Rh(211) with adsorbed CN | r2SCAN+rVV10//rev-vdW-DF2 (remark: the same calculation in rev-vdW-DF2 missed its lab check; the slab's lower magnetic state isn't used) | reaction energy to form it from the gases CH₄, NH₃ and H₂: 1.29 eV
gas-phase dissociative electron attachment e⁻ + TaF5(NMe3) → TaF5⁻ + NMe3 | B2GP-PLYP-D3(BJ)//ωB97X-D3(BJ) (remark: not checked against measurements) | Eth (thermochemical, 0 K): 0.45 eV
adlayer of N(CH₃)₂ on the Si termination of Mo₅Si₃(110), cell cross-section 1.01 nm^2 | RPBE//rev-vdW-DF2 (remark: not checked against measurements) | Ē_f per adsorbate (θ = 1.0 nm⁻², zero of energy: CH₄(g), NH₃(g), H₂(g)): 1.82 eV | Ē_f per adsorbate (θ = 2.0 nm⁻², zero of energy: CH₄(g), NH₃(g), H₂(g)): 2.10 eV | Ē_f per adsorbate (θ = 3.0 nm⁻², zero of energy: CH₄(g), NH₃(g), H₂(g)): 2.04 eV | Ē_f per adsorbate (θ = 4.0 nm⁻², zero of energy: CH₄(g), NH₃(g), H₂(g)): 2.27 eV | Ē_f per adsorbate (θ = 5.0 nm⁻², zero of energy: CH₄(g), NH₃(g), H₂(g)): 2.46 eV | Ē_f per adsorbate (θ = 6.0 nm⁻², zero of energy: CH₄(g), NH₃(g), H₂(g)): 3.01 eV
H-terminated Si(001)-(2×1) except at the reaction site, reaction Ge2H6(g) → GeH3* + GeH3* (dissociative adsorption; GeH3 goes to the Si atom and GeH3 to the C atom) at the two atoms of one dimer (bare Si and bare C), periodic surface cell, 2.36 nm² | r2SCAN+rVV10 | TS distance between the Ge and Si atoms that become bonded: 3.02 Å | TS distance between the Ge and C atoms that become bonded: 2.33 Å | d(Ge–Ge) at the TS (bond cleaved): 2.59 Å | minimum possible magnitude of the imaginary frequency at the saddle point: 248 cm^-1
the gas-phase oxidative addition CoCp(CO) + CH3CH2I → Co(C2H5)CpI(CO) | PBE0-D3(BJ)//ωB97X-D3(BJ) (remark: the same calculation in ωB97M-V missed its lab check on activation energies; spin-contaminated; backside and radical paths weren't searched) | ΔH‡(298 K) relative to separated reactants on the singlet surface: 73.3 kJ/mol
phosphosilicate glass with one P to eight Si (modelled as Si32P4O74), reaction Si-O + H2 → Si-H + H-O of one molecule with one Si-O bond, lowest found in a search over such bonds | rev-vdW-DF2 on r2SCAN+rVV10 geometries (remark: barely checked against measurements; the glass is a bond-switching model; probably about 0.2 eV too low, to judge by coupled cluster on molecules) | transition-state energy relative to the gas-phase molecule and pristine glass: 1.98 eV
MgO (magnesium oxide) (Fm-3m), boron replacing magnesium, charge state +1, B relaxed off-center | DFT-HSE06 | on-site force constant of B along the softest direction: 17.0 eV/Å² | on-site force constant of B along the intermediate principal axis: 43.7 eV/Å² | on-site force constant of B along the stiffest direction: 43.7 eV/Å²
a 3-atom Sn cluster on Ru(0001), lowest form found, unreacted with the surface | DFT-PBEsol (remark: the same calculation in r2SCAN+rVV10 missed its lab check) | per-atom dissociation energy of the supported cluster into isolated adatoms: 0.17 eV | single-atom removal energy, referenced to an isolated adatom on the surface: 0.32 eV
bare W(110), reaction Hf(NMe2)4 → Hf(NMe2)3* + NMe2* (Hf(NMe2)4 = tetrakis(dimethylamido)hafnium) at a full inhibitor layer of butylphosphonic acid (bound by BuPO3H2 → PC4H10O3* + ½ H2; 5.4 per nm²), less one molecule per cell,, 1.48 nm² cell | rev-vdW-DF2//r2SCAN+rVV10 (remark: not checked against measurements; from a constrained structure, not a true saddle; the inhibitors move aside, over an unknown barrier; the reference layer relaxed to a lower form) | apparent barrier (transition state vs. separated reactants): 8.14 eV | ΔE‡ (from the adsorbed state): 8.74 eV | change in transition-state energy on inhibition, inhibited minus uninhibited, most favourable site on each surface: 11.14 eV
diamond-cubic germanium (Fd-3m), substitutional gallium impurity paired with a substitutional phosphorus impurity, C3v-symmetric defect of charge 0, computed at the measured unit-cell dimensions | RPBE | mean bond length d_P–Ge from the defect P to its 3 nearest Ge atoms (64-atom host supercell, 1×1×1 k-mesh): 2.402 Å
amorphous In-Ga-Zn oxide (In:Ga:Zn = 3:1:2), H atom (of a hydroxyl; nearest O at 0.979 and 2.93 Å; its O has In at 2.14 Å (which has 6 O), In at 2.19 Å (6 O)) at interstitial H (charge -1; as a hydroxyl; nearest metals Zn at 2.2 Å, In at 2.4 Å, In at 2.6 Å, In at 2.7 Å and Ga at 3.0 Å) | LAK on r2SCAN geometries (remark: such values missed their lab check, which had only other elements; a learned potential made the glass; metals trap two of the electrons, and in HSE06 such forms are almost never as stable as charge +1) | electric quadrupole coupling constant C_Q of the ²H nucleus: 0.254 MHz | quadrupole asymmetry parameter η: 0.08
amorphous SiO2 with 4.1 Si-CH3 per nm², band of the rock of CH3 bonded to Si (mixed with the motion of the slab's own bonds; the higher in wavenumber of 2 such; 11 modes per cell), 1.5 nm² cell | rev-vdW-DF2 (remark: such values missed their lab check in r2SCAN+rVV10; one small patch, and a learned potential made the glass; less sure, as it couples to atoms that were held) | intensity-weighted average harmonic wavenumber: 798 cm^-1